Computed values

B20 RuSi | AM05 (remark: doubtful: it includes the strain energy of another functional's geometry) | enthalpy of formation -0.73 eV per atom; vs expt.: RuSi (phase not stated): formation enthalpy -84.098 kJ/mol
corundum-type In2O3 (space group No. 167) | DFT-PBE (remark: doubtful: it includes the strain energy of another functional's geometry) | enthalpy of formation -1.49 eV per atom; vs expt.: formation enthalpy -925.92 kJ/mol (α, 298 K)
CuW (space group No. 67) | SevenNet-l3i5 (machine-learned potential) | enthalpy of formation 0.22 eV per atom
HfIr3Co2RhAs4 (space group Amm2) | DFT-r2SCAN (remark: doubtful: it includes the strain energy of another functional's geometry) | enthalpy of formation -0.29 eV per atom